Computed values

hydrolytic Si–N scission mediated by aqueous H3PO4 in a Si(NH2)F2-N(SiH3)2 cluster representing silicon nitride, plus 3 explicit H2O, etchant conc. 1 M, proceeding associatively
functional: ωB97M-V/SMD//B3LYP-D4
remark: this method missed its lab check; the change with temperature is unreliable; probably overstates the barrier, as another protonated group would leave first; ωB97M-V's Si-N barriers are far below those from measured etch rates
overall free-energy barrier ΔG‡ (80 °C, largest climb from the reactants or any earlier minimum, even an off-pathway one): 64.6 kJ/mol
log10(k_Eyring/s⁻¹) per bond at 80 °C with 1 mol/L etchant: 3.3
overall free-energy barrier ΔG‡ (160 °C, largest climb from the reactants or any earlier minimum, even an off-pathway one): 69.0 kJ/mol
log10(k_Eyring/s⁻¹) per bond at 160 °C with 1 mol/L etchant: 4.6

aqueous oxidation of the Si-Si bond of Si(OH)-Si across the dimer of a nine-atom cage cut from Si(100) and capped with H (a cluster model of silicon) by peracetic acid, 3 additional explicit water molecules, 1 M etchant, stepwise oxidation
functional: ωB97M-V/SMD//B3LYP-D4
remark: this method missed its lab check; the change with temperature is unreliable
maximum Gibbs energy rise from the reactants or any minimum to a later transition state at 80 °C: 89.3 kJ/mol
log10(k_Eyring/s⁻¹) per bond at 80 °C with 1 mol/L etchant: -0.3